Compound  System  Functional  Remark  Result
a-SiO2 with an OH site density of 4.1 sites/nm²  reaction O-H* + RuO4 → O-RuO3(OH)* at a full inhibitor layer of (dimethylamino)dimethyl(octyl)silane (bound by SiMe2(nOct)(NMe2) + H* → SiC10H23* + C2H7N; 2.8 per nm²), less one molecule per cell,, 1.45 nm² of surface per supercell  HSE06-D3(BJ)//r2SCAN+rVV10  not checked against measurements; an unconfirmed saddle; one patch of a glass that a learned potential made; the reference layer relaxed to a lower form; the slab has a lower form  transition-state energy (relative to the separated reactants) 0.98 eV; activation barrier (from the adsorbed state) 1.47 eV; shift of the transition-state energy by the inhibitor (inhibited less uninhibited surface, each at its best site) 0.17 eV
a-HfO2 with an OH site density of 6.7 sites/nm²  reaction O-H* + Mo(NMe2)4 → O-Mo(NMe2)3* + HNMe2 (Mo(NMe2)4 = tetrakis(dimethylamido)molybdenum), 1.19 nm² of surface per supercell  r2SCAN+rVV10  this method missed its lab check on barriers; a spin crossing wasn't calculated; its electronic state is in doubt; one patch of a glass that a learned potential made; the path was followed in a higher electronic state  transition-state energy (relative to the separated reactants) -1.36 eV
bare Cu(110) slab  reaction Ru(tmm)(CO)3 → Ru(CO)3* + tmm* (Ru(tmm)(CO)3 = tricarbonyl(trimethylenemethane)ruthenium) at a full inhibitor layer of (dimethylamino)trimethylsilane (bound by SiMe3(NMe2) → SiC5H14N* + ½ H2; 1.9 per nm²), less one molecule per cell,, 1.08 nm² of surface per supercell  r2SCAN+rVV10  not checked against measurements; from a constrained structure, not a true saddle  transition-state energy (relative to the separated reactants) -1.35 eV; activation barrier (from the adsorbed state) 0.84 eV; shift of the transition-state energy by the inhibitor (inhibited less uninhibited surface, each at its best site) 1.16 eV
bare W(110) slab  reaction HfI4 → HfI3* + I* at a full inhibitor layer of butanethiol (bound by BuSH → C4H9S* + ½ H2; 6.1 per nm²), less one molecule per cell,, 1.48 nm² of surface per supercell  r2SCAN+rVV10  not checked against measurements; the inhibitors move aside, over an unknown barrier; the reference layer relaxed to a lower form; the top may be a constrained point on the way into the layer  transition-state energy (relative to the separated reactants) 1.44 eV; shift of the transition-state energy by the inhibitor (inhibited less uninhibited surface, each at its best site) 6.63 eV
bare TiN(100)  reaction SiH3(NSi2H6) → SiH2(NSi2H6)* + H* at a full inhibitor layer of butanethiol (bound by BuSH → C4H9S* + ½ H2; 5.6 per nm²), less one molecule per cell,, 1.78 nm² cell  r2SCAN+rVV10  not checked against measurements; the reference layer relaxed to a lower form  transition-state energy (relative to the separated reactants) 1.18 eV; shift of the transition-state energy by the inhibitor (inhibited less uninhibited surface, each at its best site) 2.05 eV; reaction energy (from the separated reactants to the adsorbed products) 0.10 eV
bare Ru(0001) slab  reaction [C4H9Si]H* + HfCl4 → [C4H9Si]HfCl3* + HCl at a full inhibitor layer of butylsilane (bound by SiH3(nBu) → SiC4H10* + H2; 6.3 per nm²), less one molecule per cell,, 1.57 nm² of surface per supercell  optB88-vdW//r2SCAN+rVV10  not checked against measurements; from a constrained structure, not a true saddle; the reference layer relaxed to a lower form; the top may be a constrained point on the way into the layer  transition-state energy (relative to the separated reactants) 2.53 eV
bare Mo(110)  reaction [C5H7O2]* + MoF6 → F* + [C5H7O2]MoF5* at a full inhibitor layer of acetylacetone (enol) (bound by Hacac → C5H7O2* + ½ H2; 3.3 per nm²), 1.54 nm² cell  optB88-vdW//r2SCAN+rVV10  not checked against measurements  transition-state energy (relative to the separated reactants) 1.27 eV; reaction energy (from the separated reactants to the adsorbed products) -0.74 eV